Calculated properties

* Cs2RbRh3F12 (R-3m): HSE06 theoretical bandgap 3.24 eV